* hydroxylated monoclinic HfO2(001), with 7.6 bridging OH per nm², then modified (added HF: 0.9 per nm²), recoil ejection of F from the surface, one trajectory with 8.409 eV imparted along the outward normal to F lying 0.08 Å below the uppermost atom and held to the surface by 1 F-Hf bond, 1.06 nm² surface cell at 0 K: r2SCAN molecular dynamics (remark: the fragment may still share charge with the slab where its flight was stopped) rise of the F (at 50.67 fs) 3.55 Å
* amorphous In-Ga-Zn-O (In:Ga:Zn = 10:1:1), H atom (neighbours In at 1.86 Å (which has 4 O), In at 1.94 Å (4 O); nearest O at 2.80 and 2.86 Å) at an O vacancy holding one H (charge -1; as H on metal; the missing O was bonded to 4 In; nearest metals In at 2.0 Å, In at 2.4 Å, Zn at 2.6 Å, In at 2.8 Å and In at 2.8 Å): r2SCAN (remark: such values missed their lab check, which had only other elements; a learned potential made the glass; it may ionize in a larger cell; metals trap two of the electrons, and in HSE06 such forms are almost never as stable as charge +1; includes a lasting rearrangement of the glass) quadrupole coupling C_Q of ²H 0.067 MHz, field-gradient asymmetry η 0.12
* wurtzite AlN [P6₃mc], Zr_Al defect, q = -1, 2 unpaired spins: HSE06 (remark: from a small supercell, whose images affect the defect strongly) distance from Zr to N (the 3 nearest N) 2.11 Å, stretching force constant between Zr and N (the 3 nearest N) 13.1 eV/Å², distance from Zr to N (the 4th nearest N) 2.35 Å, stretching force constant between Zr and N (the 4th nearest N) 6.0 eV/Å²
* a Ga dangling bond (backed by three N) with added F near the interface of Si3N4 on GaN(1-100), 0.6 Å into the GaN from interface 1: HISS (remark: one site in one model; the site was built around H, so may be tight; a lower structure may be missing; the passivant also bonds to other atoms; not checked against measurements) passivation reaction energy (negative if exothermic) exchanging atoms with F2 molecules (Fermi level at mid-gap of GaN) -3.11 eV, passivation reaction energy (negative if exothermic) from HF, releasing 1/2 H2 (Fermi level at mid-gap of GaN) -0.07 eV
* elementary step HCHO* → HCO* + H* on CH₃-covered Ru(0001) with 5.9 preadsorbed CH₃ per nm², slab area 1.02 × 10⁻¹⁴ cm² per cell: rev-vdW-DF2 C-H distance in the transition state (breaking bond) 1.55 Å, magnitude of the transition state's imaginary frequency (rigid slab) 655 cm-1, net Bader charge on the adsorbate in the transition state -0.66 e
* polar orthorhombic HfO₂ (space group 29) with a cation-site Ce fraction of 12.5%, epitaxially strained to the (111) plane of the polar phase at +2% biaxial strain, in its own lowest-energy orientation, single Hf₂₈Ce₄O₆₄ SQS: PBEsol (remark: not checked against measurements) shortest edge of the pseudocubic cell 5.116 Å, middle edge of the pseudocubic cell 5.136 Å, longest edge of the pseudocubic cell 5.310 Å
* a free-standing (100) film of 6 cation layers cut from antipolar orthorhombic (Pbca) Hf0.5Zr0.5O2, indexed on a 10.0 × 5.2 × 5.1 Å cell, Hf and Zr in alternate planes, with 4 H2O taken up on each face per 27 Å² cell: HSE06 on r2SCAN+rVV10 geometries (remark: the same calculation in r2SCAN+rVV10 missed its lab check; the bare film is only metastable) energy change from the bare film (per H2O taken up, negative if favorable) -1.030 eV
* gaseous MoCl5(py)⁺, singlet, cation of: pentachloro(pyridine)molybdenum: ωB97X-D3(BJ) shortest Mo-Cl distance (center to ligand) 2.175 Å, longest Mo-Cl distance (center to ligand) 2.234 Å, Mo-N distance 2.311 Å, smallest Cl-Mo-Cl angle 89 degrees, largest Cl-Mo-Cl angle 165 degrees, smallest Cl-Mo-N angle 82 degrees
* bare Mo(110) surface, C atom (bonded to H and 2 C, and to Mo of the surface; C-C 1.49 Å, C-surface Mo 2.09 Å; one of 2 alike) of intact adsorbed Mo(C6H6)2, surface coverage 0.89 nm⁻²: r2SCAN ΔSCF on r2SCAN+rVV10 geometries (remark: its lab check passed, but had no case like this; partly dissociated, with a bond stretched by over 18%) core-level C 1s binding energy (from the Fermi level, calibrated to one measured line) 283.80 eV
* gas-phase ion-pair formation e⁻ + Pt(MeCp)HMe2 → Pt(MeCp)Me2⁺ + H⁻ + e⁻: r2SCAN-D4//ωB97X-D3(BJ) (remark: not checked against measurements) thermochemical threshold energy at 0 K 8.75 eV
* activated complex through which SiHCl₃ oxidatively adds to RhCl(CO) in the gas phase to yield RhH(SiCl₃)Cl(CO), 2-step triplet route, step 2: ωB97X-D3(BJ) Si-H distance (bond that the reaction breaks) 3.54 Å, Si-H Mayer bond order (bond that the reaction breaks) 0.00, Rh-Si distance (bond that the reaction forms) 2.27 Å, Rh-Si Mayer bond order (bond that the reaction forms) 1.02, Rh-H distance (bond that the reaction forms) 1.67 Å, Rh-H Mayer bond order (bond that the reaction forms) 0.80
* aqueous SiF-O at a corner of the prism Si6O9, on the edge between its two triangles, whose other corners bear H, before reaction begins at the bond denoted by the dash: B3LYP-D4/C-PCM Si-O distance (bond to the leaving group) 1.616 Å
* diamond-cubic Ge [Fd3̄m], C_Ge–Oᵢ center, at the measured lattice, charge 0, Cs symmetry, local vibrational mode: the 2nd highest of 5: HSE06 harmonic wavenumber (64-site cell, one k-point) 625 cm-1
* LaCl3(10-10), reaction La* + 3 Cl* + C2H6(g) → La vacancy + LaCl2(C2H5)(g) + HCl(g) at a top La atom (originally bonded to 8 Cl), 1.96 nm² cell: r2SCAN+rVV10 (remark: this method missed its lab check on which materials etch) overall reaction energy per atom removed 7.54 eV
* a single Si adatom on Al(100): transition-state theory on r2SCAN+rVV10 (remark: this method missed its lab check on barriers; the prefactor is assumed, and may be tenfold off) rate per path of exchange with a surface atom (25 °C) 240 s⁻¹, rate per path of exchange with a surface atom (100 °C) 28000 s⁻¹, rate per path of exchange with a surface atom (250 °C) 6.6e+06 s⁻¹, rate per path of exchange with a surface atom (400 °C) 1.4e+08 s⁻¹
* interfacial N dangling bond backed by two Si and one Al, with H added, in Si₃N₄ on the polar faces of Al₀.₂₅Ga₀.₇₅N, 1.1 Å into a-Si₃N₄ from interface 1, where Si₃N₄ meets the metal-polar (0001) face of Al₀.₂₅Ga₀.₇₅N: HSE06 (remark: one site in one model; a lower structure may be missing; not checked against measurements) binding energy (positive if bound) relative to interstitial H 5.7 Å into the amorphous Si3N4 (Fermi level at mid-gap of Al0.25Ga0.75N) 1.23 eV